Calculated properties

Task: estimate the r2SCAN ΔSCF on r2SCAN+rVV10 geometries result for a C atom (in a molecule with no bond to the surface; bonded to 2 H and 2 C; one of 2 alike) of intact adsorbed BuPO3H2 on amorphous SiO₂ surface with Si-CH₃ species at an areal density of 4.1 nm⁻² (coverage 0.69 per nm²) (remark: not checked against measurements; one small patch, and a learned potential made the glass).
Answer: core-level C 1s binding-energy shift (relative to C bonded to 2 H and 2 C in gaseous BuPO3H2, 1.52 and 1.52 Å from its heavy neighbours) -0.90 eV, initial-state part of the C 1s shift (relative to C bonded to 2 H and 2 C in gaseous BuPO3H2, 1.52 and 1.52 Å from its heavy neighbours) -0.27 eV and final-state (screening) part of the C 1s shift (relative to C bonded to 2 H and 2 C in gaseous BuPO3H2, 1.52 and 1.52 Å from its heavy neighbours) -0.63 eV

Q: What does PBEsol ΔSCF on r2SCAN+rVV10 geometries give for a C atom (bonded to 3 H and N; one of 8 alike) of intact adsorbed Hf(NMe2)4 on Ru(0001), with a quarter layer of O in hcp hollows (2×2) (coverage 0.99 per nm²) (remark: not checked against measurements)?
A: The ΔBE(C 1s) vs. C bonded to 3 H and N in Hf(NMe2)4(g) after adding Φ of the adsorbate-free surface is -0.74 eV.

Q: What does HSE06 ΔSCF on r2SCAN+rVV10 geometries give for a C atom (bonded to H, O and C) of intact adsorbed benzaldehyde on amorphous HfO₂ surface with OH at an areal density of 6.7 nm⁻² (coverage 0.84 per nm²) (remark: not checked against measurements; one small patch, and a learned potential made the glass; less sure, as electrons probably drifted into a level that the hole pulls down)?
A: The core-level C 1s binding-energy shift (relative to C bonded to H, O and C in gaseous benzaldehyde) is -0.90 eV.

Q: What does r2SCAN ΔSCF on r2SCAN+rVV10 geometries give for a C atom (bonded to 3 C and Ru; one of 2 alike) of intact adsorbed tricarbonyl(2,3-dimethylbutadiene)ruthenium on Mo(110) (clean surface) (coverage 0.89 per nm²) (remark: not checked against measurements; at best metastable, as a reacted form is lower; a charge-transfer final state, so the main line may lie higher)?
A: The core-level C 1s binding-energy shift (relative to C bonded to 3 C and Ru in gaseous Ru(dmbd)(CO)3, after adding the adsorbate-free surface's work function) is -1.46 eV and the final-state (screening) part of the C 1s shift (relative to C bonded to 3 C and Ru in gaseous Ru(dmbd)(CO)3, after adding the adsorbate-free surface's work function) is -1.94 eV.